First-principles data

We ran HSE06 on r2SCAN geometries on a Zn atom (bonded to 5 O at 1.97 to 2.33 Å) in amorphous oxide of In and Zn in the atomic ratio 1:5 (no defects, quench #3) (remark: such values missed their lab check; a learned potential made the glass) and found that its ⁶⁷Zn C_Q is 32.6 MHz. When Nb on As's site in monoclinic As2Se3 (P21/c) (on the 4e site with 3 Se neighbours at a mean 2.43 Å) is calculated with DD-RSH-CAM (remark: less sure for a partly filled d or f shell), the ε(+/2+) − E_v is 0.44 eV, the E_c − ε(+/2+) is 1.72 eV, the ε(0/+) − E_v is 0.88 eV, the E_c − ε(0/+) is 1.28 eV, the ε(2-/0) − E_v is 1.59 eV and the E_c − ε(2-/0) is 0.56 eV. When the reaction Al(CH3CH(CH2)CH3)2(EtCp)* → Al(CH3CH(CH2)CH3)2* + (EtCp)* on Al/Ru-terminated RuAl(110) is calculated with harmonic transition-state theory on rev-vdW-DF2 (remark: this method missed its lab check on barriers; an adsorbate's ring lies on the surface, and has nearly left its metal), the 200 °C forward rate constant, log10(k/s⁻¹) is 10.8, the 300 °C forward rate constant, log10(k/s⁻¹) is 11.4 and the 400 °C forward rate constant, log10(k/s⁻¹) is 11.8. When TiN (titanium mononitride) (Fm-3m, no. 225) (fully relaxed (111)[1-10] shear deformation) is calculated with r2SCAN, the lowest phonon frequency on a small supercell's q-grid at shear strain γ = 14% (zone-center acoustic modes omitted, negative for an unstable mode) is 1.86 THz and the lowest phonon frequency on a small supercell's q-grid at shear strain γ = 17.5% (zone-center acoustic modes omitted, negative for an unstable mode) is 0.51 THz.